Computed values

crystal	space group	system	theory	remark	result
HfSiO4	I41/amd	V migration by the interstitial mechanism, zircon-type, charge +2, unpaired electrons: 3	r²SCAN	-	E_mig along [0 0 1] 1.07 eV; upper bound on the 3D migration barrier 3.17 eV
bixbyite diindium trioxide	#206	Ru on the In site, crystallographic site 8a located at 0, 0, 0	HSE06	-	no-phonon line energy for electron trapping by the defect in charge state +2 1.36 eV; Franck–Condon relaxation energy on electron trapping by the +2 charge state 0.64 eV; average phonon energy for electron capture in charge state +2 73 meV; lower limit of the Huang-Rhys parameter for electron capture at q = +2 8.9; classical CC-diagram barrier to nonradiative electron trapping by a defect of charge +2 0.20 eV; E_em (radiative e⁻ capture, initial charge +2) 0.72 eV
aluminum(III) oxide	-	diffusion of interstitial Mo, corundum, q=+3, unpaired electrons: 3	HSE06	1 of the search's elastic bands or relaxations gave no result, which could hide a lower path; this method missed its lab check	migration energy E_m parallel to [0 0 1] 3.75 eV
CdOH	#12	-	r²SCAN+rVV10	-	monolayer thickness excluding van der Waals radii 4.14 angstrom; repeat distance per layer in the bulk 4.06 angstrom; nearest atom-pair distance across the interlayer gap 2.36 angstrom
CoVGe	#62	(210) facet, Ge-terminated, with V beneath	r²SCAN	-	vacuum work function 4.8 eV
chalcopyrite CuGaTe2	I-42d	(001) surface, ending in half a plane of Te over CuGa	r²SCAN+rVV10	-	onset of empty surface states below the bulk CB edge 0.17 eV; scalar surface stress ½ Tr f (positive if tensile) 0.8 N/m
barium tungsten oxide-II	-	N on the O site, Wyckoff 4e, x = 0.22, y = 0.73, z = 0.55	HSE06	-	ε(3+/2+) − E_v 0.94 eV; E_c − ε(3+/2+) 4.20 eV; ε(2+/1+) − E_v 1.83 eV; E_c − ε(2+/1+) 3.30 eV; ε(1+/1−) − E_v 2.21 eV; E_c − ε(1+/1−) 2.92 eV
Ca4GeP4	P42/nmc	Ca on Ge's site, in the growth that favours it most	r²SCAN with HSE06 band edges	further charges may be stable	energy of defect formation with the Fermi level at the gap centre 3.27 eV
Ir2SrGe2	#139	(103) facet, Ir-terminated, with Ge beneath	r²SCAN	-	vacuum work function 3.9 eV
Zr5ScN4	#12	(100) facet, Zr2N-terminated, with ScZrN2 beneath	r²SCAN	-	outward shift δz of outer Zr atoms with respect to mid-slab -0.08 angstrom; outward shift δz of outer N atoms with respect to mid-slab 0.04 angstrom
La3MgAlS7	P63	La on Mg's site	r²SCAN with HSE06 band edges	further charges may be stable	N_unpaired (q = +1) 0.00; N_unpaired (q = 0) 1
MnNiO2F2	#13	(100) facet, terminated by a half layer of F, with a half layer of Ni, a half layer of F and O beneath, from the bulk band edges	r²SCAN+U	-	ionization potential 8.3 eV